First-principles data

With ωB97M-V/SMD//B3LYP-D4, we obtain for the first intermediate in the aqueous cleavage of the Ge-O bond of GeCl(OH)2-OGeH3 (a cluster model of GeO2) by H2O2 (keeping its O-O bond) (3 further explicit waters, etchant at 1 mol/L, associative path; at this point: adduct) a Ge-O Wiberg bond order (bond to the leaving group) of 0.73, an intrinsic atomic orbital charge on the central Ge of 1.61 e and an intrinsic atomic orbital charge on the leaving O of -0.91 e.
With ωB97M-V/SMD//B3LYP-D4, we obtain for the third transition state in the aqueous cleavage of the Ge-O bond of Ge(OH)F2-OGe(OH)3 (a cluster model of GeO2) by HF with H3O⁺ (3 further explicit waters, etchant at 1 mol/L, its parts already together, associative path; at this point: H transfer) a Ge-O Wiberg bond order (bond to the leaving group) of 0.48, an intrinsic atomic orbital charge on the central Ge of 1.83 e and an intrinsic atomic orbital charge on the leaving O of -0.83 e.
With ωB97M-V/SMD//B3LYP-D4, we obtain for the first intermediate in the aqueous cleavage of the Ge-O bond of Ge(OH)2F-OSiH3 (a cluster model of SiGe's oxide) by H2O2 (keeping its O-O bond) (3 further explicit waters, etchant at 1 mol/L, associative path; at this point: adduct) a Ge-O Wiberg bond order (bond to the leaving group) of 0.70, an intrinsic atomic orbital charge on the central Ge of 1.76 e and an intrinsic atomic orbital charge on the leaving O of -0.98 e.
Calculations on the first transition state of Ge-O bond breaking in the aqueous etching of GeO₂ by HF (modeled with the Ge(OH)₃-OGeH₃ cluster) (3 further explicit waters, etchant at 1 mol/L, associative path; at this point: Ge-F forms and 2 H transfers) with ωB97M-V/SMD//B3LYP-D4 yield a Ge-O Wiberg bond order (bond to the leaving group) of 0.74, an intrinsic atomic orbital charge on the central Ge of 1.74 e, an intrinsic atomic orbital charge on the leaving O of -0.92 e and a Ge-F Wiberg bond order (forming bond) of 0.18.
With ωB97M-V/SMD//B3LYP-D4, we obtain for the first intermediate in the aqueous cleavage of the Ge-O bond of Ge(OH)3-OSiH3 (a cluster model of SiGe's oxide) by water (3 further explicit waters, in pure water, associative path; at this point: adduct) a Ge-O Wiberg bond order (bond to the leaving group) of 0.63, an intrinsic atomic orbital charge on the central Ge of 1.74 e and an intrinsic atomic orbital charge on the leaving O of -1.00 e.
Calculations on the fourth transition state in the aqueous cleavage of the Ge-O bond of GeF3-OSiH3 (a cluster model of SiGe's oxide) by water (3 further explicit waters, in pure water, associative path; at this point: Ge-O breaks) with ωB97M-V/SMD//B3LYP-D4 yield a Ge-O Wiberg bond order (bond to the leaving group) of 0.08, an intrinsic atomic orbital charge on the central Ge of 1.86 e and an intrinsic atomic orbital charge on the leaving O of -0.87 e.
With ωB97M-V/SMD//B3LYP-D4, we obtain for the third intermediate in the aqueous cleavage of the Ge-O bond of GeF3-OSiH3 (a cluster model of SiGe's oxide) by HF2⁻ (3 further explicit waters, etchant at 1 mol/L, associative path; at this point: adduct) a Ge-O Wiberg bond order (bond to the leaving group) of 0.42, an intrinsic atomic orbital charge on the central Ge of 1.88 e and an intrinsic atomic orbital charge on the leaving O of -0.84 e.
With ωB97M-V/SMD//B3LYP-D4, we obtain for the first transition state of Ge-O bond breaking in the aqueous etching of GeO₂ by H₃PO₄ (modeled with the Ge(OH)₃-OGeH₃ cluster) (3 further explicit waters, etchant at 1 mol/L, associative path; at this point: Ge-O forms) a Ge-O Wiberg bond order (bond to the leaving group) of 0.71, an intrinsic atomic orbital charge on the central Ge of 1.75 e, an intrinsic atomic orbital charge on the leaving O of -0.89 e and a Ge-O Wiberg bond order (forming bond) of 0.17.
Calculations on the third transition state in the aqueous cleavage of the Ge-O bond of GeF3-OSiH3 (a cluster model of SiGe's oxide) by H3PO4 (3 further explicit waters, etchant at 1 mol/L, associative path; at this point: H transfer) with ωB97M-V/SMD//B3LYP-D4 yield a Ge-O Wiberg bond order (bond to the leaving group) of 0.48, an intrinsic atomic orbital charge on the central Ge of 1.83 e and an intrinsic atomic orbital charge on the leaving O of -0.88 e.
With ωB97M-V/SMD//B3LYP-D4, we obtain for the first transition state in the aqueous cleavage of the Ge-O bond of Ge(OH)2F-OSiH3 (a cluster model of SiGe's oxide) by H3PO4 (3 further explicit waters, etchant at 1 mol/L, associative path; at this point: Ge-O forms) a Ge-O Wiberg bond order (bond to the leaving group) of 0.73, an intrinsic atomic orbital charge on the central Ge of 1.84 e, an intrinsic atomic orbital charge on the leaving O of -0.96 e and a Ge-O Wiberg bond order (forming bond) of 0.11.
With ωB97M-V/SMD//B3LYP-D4, we obtain for the first intermediate in the aqueous cleavage of the Ge-O bond of GeCl3-OGeH3 (a cluster model of GeO2) by HCl (3 further explicit waters, etchant at 1 mol/L, its parts already together, associative path; at this point: adduct) a Ge-O Wiberg bond order (bond to the leaving group) of 0.72, an intrinsic atomic orbital charge on the central Ge of 1.15 e and an intrinsic atomic orbital charge on the leaving O of -0.88 e.
Calculations on the third transition state in the aqueous cleavage of the Ge-O bond of Ge(OH)3-OGe(OH)3 (a cluster model of GeO2) by water (3 further explicit waters, in pure water, associative path; at this point: H transfer) with ωB97M-V/SMD//B3LYP-D4 yield a Ge-O Wiberg bond order (bond to the leaving group) of 0.39, an intrinsic atomic orbital charge on the central Ge of 1.73 e and an intrinsic atomic orbital charge on the leaving O of -0.86 e.
Calculations on the first intermediate in the aqueous cleavage of the Ge-O bond of Ge(OH)F2-OGe(OH)3 (a cluster model of GeO2) by HF with H3O⁺ (3 further explicit waters, etchant at 1 mol/L, its parts already together, associative path; at this point: adduct) with ωB97M-V/SMD//B3LYP-D4 yield a Ge-O Wiberg bond order (bond to the leaving group) of 0.66, an intrinsic atomic orbital charge on the central Ge of 1.87 e and an intrinsic atomic orbital charge on the leaving O of -0.90 e.
Calculations on the first activated complex in the rupture of the Ge-O bond of the GeO₂ model cluster GeCl(OH)₂-OGeH₃ by H2O in aqueous medium (3 further explicit waters, in pure water, associative path; at this point: Ge-O forms) with ωB97M-V/SMD//B3LYP-D4 yield a Ge-O Wiberg bond order (bond to the leaving group) of 0.74, an intrinsic atomic orbital charge on the central Ge of 1.59 e, an intrinsic atomic orbital charge on the leaving O of -0.91 e and a Ge-O Wiberg bond order (forming bond) of 0.18.
With ωB97M-V/SMD//B3LYP-D4, we obtain for TS1 for Ge-O cleavage of GeCl₂(OH)-OGeH₃ (GeO₂ cluster model) by HF + H₃O⁺ in aqueous solution (3 further explicit waters, etchant at 1 mol/L, its parts already together, associative path; at this point: Ge-F forms and H transfer) a Ge-O Wiberg bond order (bond to the leaving group) of 0.76, an intrinsic atomic orbital charge on the central Ge of 1.43 e, an intrinsic atomic orbital charge on the leaving O of -0.88 e and a Ge-F Wiberg bond order (forming bond) of 0.16.
With ωB97M-V/SMD//B3LYP-D4, we obtain for TS3 for Ge–O cleavage by H₃PO₄ in the GeO₂ cluster model GeF₃-OGe(OH)₃ in aqueous solution (3 further explicit waters, etchant at 1 mol/L, associative path; at this point: 2 H transfers) a Ge-O Wiberg bond order (bond to the leaving group) of 0.49, an intrinsic atomic orbital charge on the central Ge of 1.79 e and an intrinsic atomic orbital charge on the leaving O of -0.86 e.